Calculated properties

Fe4Co intermetallic (space group I4/mmm, no. 139) by DFT-r2SCAN -> volume-normalized absorption cross section of a small nanosphere in water (400–700 nm) 14 μm²/μm³, volume-normalized absorption cross section of a small nanosphere in water (700–1350 nm) 5.9 μm²/μm³
Lu2OsAg (space group Fm-3m) by DFT-r2SCAN -> volume-normalized absorption cross section of a small nanosphere in water (400–700 nm) 18 μm²/μm³, volume-normalized absorption cross section of a small nanosphere in water (700–1350 nm) 4.7 μm²/μm³
CaPdPtAl2 (space group P4/nmm) by DFT-r2SCAN -> volume-normalized absorption cross section of a small nanosphere in water (400–700 nm) 30 μm²/μm³, volume-normalized absorption cross section of a small nanosphere in water (700–1350 nm) 4.0 μm²/μm³
TiVAg intermetallic (space group I4/mmm, no. 139) by DFT-r2SCAN -> volume-normalized absorption cross section of a small nanosphere in water (400–700 nm) 13 μm²/μm³, volume-normalized absorption cross section of a small nanosphere in water (700–1350 nm) 4.2 μm²/μm³
HfRhIr intermetallic (space group P63/mmc, no. 194) by DFT-r2SCAN -> volume-normalized absorption cross section of a small nanosphere in water (400–700 nm) 9.3 μm²/μm³, volume-normalized absorption cross section of a small nanosphere in water (700–1350 nm) 5.6 μm²/μm³
BaRu2C2 (barium ruthenium carbide) (space group Fddd, no. 70) by DFT-r2SCAN -> volume-normalized absorption cross section of a small nanosphere in water (400–700 nm) 12 μm²/μm³, volume-normalized absorption cross section of a small nanosphere in water (700–1350 nm) 4.5 μm²/μm³
Sr2MnScO6 (space group Fm-3m) by r2SCAN+U -> volume-normalized absorption cross section of a small nanosphere in water (400–700 nm) 0.60 μm²/μm³, volume-normalized absorption cross section of a small nanosphere in water (700–1350 nm) 8.9 μm²/μm³
MgRhAl5 intermetallic (space group P4/mmm, no. 123) by DFT-r2SCAN -> volume-normalized absorption cross section of a small nanosphere in water (400–700 nm) 11 μm²/μm³, volume-normalized absorption cross section of a small nanosphere in water (700–1350 nm) 3.1 μm²/μm³
W2N (tungsten nitride) (space group P63/mmc, no. 194) by DFT-r2SCAN -> volume-normalized absorption cross section of a small nanosphere in water (400–700 nm) 11 μm²/μm³, volume-normalized absorption cross section of a small nanosphere in water (700–1350 nm) 6.6 μm²/μm³
Pd9Sn2Te (palladium tin telluride) (space group P4/mmm, no. 123) by DFT-r2SCAN -> volume-normalized absorption cross section of a small nanosphere in water (400–700 nm) 14 μm²/μm³, volume-normalized absorption cross section of a small nanosphere in water (700–1350 nm) 3.2 μm²/μm³
BaYPd2P2 (space group P-3m1) by DFT-r2SCAN -> volume-normalized absorption cross section of a small nanosphere in water (400–700 nm) 23 μm²/μm³, volume-normalized absorption cross section of a small nanosphere in water (700–1350 nm) 7.9 μm²/μm³
Sc4Ir2Cu (space group R-3m) by DFT-r2SCAN -> volume-normalized absorption cross section of a small nanosphere in water (400–700 nm) 17 μm²/μm³, volume-normalized absorption cross section of a small nanosphere in water (700–1350 nm) 6.7 μm²/μm³
Ta2Ni7 intermetallic (space group C2/m, no. 12) by DFT-r2SCAN -> volume-normalized absorption cross section of a small nanosphere in water (400–700 nm) 11 μm²/μm³, volume-normalized absorption cross section of a small nanosphere in water (700–1350 nm) 3.5 μm²/μm³
CaLaCu2 intermetallic (space group Fm-3m, no. 225) by DFT-r2SCAN -> volume-normalized absorption cross section of a small nanosphere in water (400–700 nm) 25 μm²/μm³, volume-normalized absorption cross section of a small nanosphere in water (700–1350 nm) 9.7 μm²/μm³
SmAuAs2 (samarium gold arsenide) (space group Cmce, no. 64) by DFT-r2SCAN -> volume-normalized absorption cross section of a small nanosphere in water (400–700 nm) 12 μm²/μm³, volume-normalized absorption cross section of a small nanosphere in water (700–1350 nm) 4.0 μm²/μm³
Ba2AgGa4Ge3 (barium silver gallium germanide) (space group P-4m2, no. 115) by DFT-r2SCAN -> volume-normalized absorption cross section of a small nanosphere in water (400–700 nm) 13 μm²/μm³, volume-normalized absorption cross section of a small nanosphere in water (700–1350 nm) 4.7 μm²/μm³